First-principles data

Crystal & Space group & Functional & Modulus of elasticity in shear [GPa] & E-modulus [GPa] & Poisson's ratio & D$_{calc}$ [g cm⁻³] & Bulk modulus of elasticity [GPa] & Universal anisotropy index A^U \\
\hline
KSc(C$_2$O$_4$)$_2$·2H$_2$O & P6$_2$22 & r²SCAN+rVV10 & 12.3 & 33.8 & 0.38 & 1.92 & 46.1 & 0.26 \\